Within r2SCAN and HSE06, BeCrS7Y3 (P63, hexagonal) is found to have a largest longitudinal piezoelectric stress constant of 0.75 C m⁻², a maximum longitudinal piezoelectric strain constant of 6.8 pC/N, a maximum piezoelectric strain constant in shear of 7.2 pC/N, a hydrostatic charge coefficient dh (absolute value) of 4.5 pC/N, an effective g33 along the optimum direction of 49.8 mV m/N and a max. thickness-mode k² of 3.4 %. Cu2Ga2S3Te (C2, monoclinic) was studied in r2SCAN meta-GGA, where its largest longitudinal piezoelectric stress constant equals 0.05 C m⁻², its maximum longitudinal piezoelectric strain constant equals 0.5 pC/N, its maximum piezoelectric strain constant in shear equals 1.0 pC/N, its hydrostatic charge coefficient dh (absolute value) equals 0.5 pC/N, its effective g33 along the optimum direction equals 5.1 mV m/N and its max. thickness-mode k² equals 0.0 %. BaS2Sn (Pm, monoclinic) was studied in r2SCAN+rVV10 and r2SCAN, where its largest longitudinal piezoelectric stress constant equals 0.42 C m⁻², its maximum longitudinal piezoelectric strain constant equals 10.5 pC/N, its maximum piezoelectric strain constant in shear equals 22.5 pC/N, its hydrostatic charge coefficient dh (absolute value) equals 5.1 pC/N, its effective g33 along the optimum direction equals 92.1 mV m/N and its max. thickness-mode k² equals 2.3 %. Mn3O8Sn (P63mc, hexagonal) was studied in r2SCAN+U and HSE06, where its largest longitudinal piezoelectric stress constant equals 0.26 C m⁻², its maximum longitudinal piezoelectric strain constant equals 2.1 pC/N, its maximum piezoelectric strain constant in shear equals 3.6 pC/N, its hydrostatic charge coefficient dh (absolute value) equals 0.5 pC/N, its effective g33 along the optimum direction equals 27.2 mV m/N and its max. thickness-mode k² equals 0.2 %.